{"formula": "CoNiCu4", "sg": "#8", "case": "(010) face, 4.9 Å thick", "xc": "DFT-HSE06", "density of states within about 0.2 eV of the Fermi level [states/eV per atom]": 0.277, "spin polarisation near the Fermi level [%]": -2.33, "largest spin moment on one atom [μB]": 1.990}
{"formula": "V2AlN", "sg": "#194", "case": "(11-20) face, 7.1 Å thick", "xc": "DFT-PBEsol", "density of states within about 0.2 eV of the Fermi level [states/eV per atom]": 0.828}
{"formula": "Mg6In2Ga", "sg": "P-62m", "case": "(10-10) surface, 13.9 Å film", "xc": "DFT-HSE06", "remark": "doubtful: the k-mesh, or the interpolation on it, may be too coarse", "density of states within about 0.2 eV of the Fermi level [states/eV per atom]": 0.240}
{"formula": "Pt2NiSi4", "sg": "#166", "case": "(11-20) face, 7.5 Å thick", "xc": "DFT-PBEsol", "density of states within about 0.2 eV of the Fermi level [states/eV per atom]": 0.426}
{"formula": "HfPd3", "sg": "#166", "case": "(0001) face, 4.6 Å thick", "xc": "DFT-HSE06", "density of states within about 0.2 eV of the Fermi level [states/eV per atom]": 0.447}
{"formula": "NiSnSb", "sg": "Pmn21", "case": "(110) surface, 8.7 Å film", "xc": "DFT-PBEsol", "density of states within about 0.2 eV of the Fermi level [states/eV per atom]": 0.460}
{"formula": "Ru2RhCoAl4", "sg": "#160", "xc": "DFT-PBEsol", "density of states within about 0.2 eV of the Fermi level [states/eV per atom]": 0.501, "shear modulus (Hill average) [GPa]": 120.3, "Young's modulus (Hill average) [GPa]": 303.2, "elastic constant C11 [GPa]": 375.7, "elastic constant C12 [GPa]": 131.3, "elastic constant C13 [GPa]": 123.6}
{"formula": "PtNb2S6", "sg": "#12", "case": "freestanding sheet, number of layers: 1", "xc": "DFT (LDA)", "density of states within about 0.2 eV of the Fermi level [states/eV per atom]": 0.154}
{"formula": "Rh3Sn4", "case": "(100)-cut slab, ≈12 Å thick, Rh → Ni substitution at the outermost Rh sites", "xc": "WC", "density of states within about 0.2 eV of the Fermi level [states/eV per atom]": 0.578}
{"formula": "BaSnBi2", "case": "(001)-cut slab, film thickness ~9 Å, plane indexed on the ordered lattice, P replacing the outermost Bi atoms", "xc": "PBEsol+D3(BJ)", "remark": "doubtful: the cells may differ in a second way, such as a distortion that only some of them made, so their differences needn't come from the stated change", "density of states within about 0.2 eV of the Fermi level [states/eV per atom]": 0.613}
{"formula": "Ge6SiC", "sg": "Cm", "case": "(010) surface, 5.6 Å film", "xc": "HISS", "density of states within about 0.2 eV of the Fermi level [states/eV per atom]": 0.166}
{"formula": "LaMn2GeSi", "sg": "I4mm", "xc": "DFT-PBEsol", "density of states within about 0.2 eV of the Fermi level [states/eV per atom]": 0.639, "spin polarisation near the Fermi level [%]": -10.45, "shear modulus (Hill average) [GPa]": 64.84, "Young's modulus (Hill average) [GPa]": 163.8, "elastic constant C11 [GPa]": 177.4, "elastic constant C12 [GPa]": 103.8}
{"formula": "Co4PdNi", "sg": "#38", "xc": "DFT-HSE06", "density of states within about 0.2 eV of the Fermi level [states/eV per atom]": 0.357, "spin polarisation near the Fermi level [%]": -41.14, "largest spin moment on one atom [μB]": 2.199}
{"formula": "CaPdIn2", "sg": "#63", "case": "(001) face, 11.6 Å thick", "xc": "vdW-DF2", "density of states within about 0.2 eV of the Fermi level [states/eV per atom]": 0.571}
{"formula": "ZrTiAg", "case": "(100) film, about 9 Å thick, with Cu for the outermost Ag", "xc": "DFT-PBEsol", "density of states within about 0.2 eV of the Fermi level [states/eV per atom]": 1.154, "spin polarisation near the Fermi level [%]": 6.37, "largest spin moment on one atom [μB]": 0.831}
{"formula": "NiCu", "case": "(001)-cut slab, ≈12 Å thick, Cu → Mn substitution at the outermost Cu sites", "xc": "DFT-HSE06", "density of states within about 0.2 eV of the Fermi level [states/eV per atom]": 0.182, "spin polarisation near the Fermi level [%]": 21.05, "largest spin moment on one atom [μB]": 4.255}